Al1 N1, As_N, charge +3, spin 1/2, about C1 symmetry, nucleus: Al with 3 N at 1.83 to 1.84 Å and 1 As at 2.53 Å, 2.53 Å from the atom with the most spin | r²SCAN on HSE06 geometries | ²⁷Al quadrupolar coupling constant: 21.4 MHz | spin density integrated over the atom's Voronoi cell: 0.063 electrons
θ-Al2O3 in C2/m, V_Al, charge -1, spin 1, on the Al site with 4 O at a mean 1.77 Å, about C2h symmetry, nucleus: Al with 4 O at 1.75 to 1.80 Å, 3.12 Å from the atom with the most spin, mean of 4 alike | HSE | ²⁷Al quadrupolar coupling constant: 5.85 MHz | η_Q: 0.44 | spin density integrated over the atom's Voronoi cell: -0.001 electrons